Within LDA, monoclinic (P21/c) Hf0.75Zr0.25O2 with Al on 12.5% of the cation sites and compensating vacancies on 3.12% of the O sites (stress-free, one quasi-random Hf21Zr7Al4O62 cell) (remark: not checked against measurements) is found to have a calculated band gap (counting any defect levels) of 3.78 eV.
germanium in Fd-3m, No. 227 (relaxed [111] tensile loading at a fixed hydrostatic pressure of −2 GPa, stress and strain measured from equilibrium at that pressure) was studied in r2SCAN, where its distance between the Ge-Ge neighbours that the load stretches most (at 12.5% tensile strain) equals 2.756 Å, its distance between the Ge-Ge neighbours that the load stretches most (at 15% tensile strain) equals 2.826 Å, its distance between the Ge-Ge neighbours that the load stretches most (at 16% tensile strain) equals 2.859 Å, its distance between the Ge-Ge neighbours that the load stretches most (at 17.5% tensile strain) equals 2.910 Å and its distance between the Ge-Ge neighbours that the load stretches most (at 20% tensile strain) equals 3.038 Å.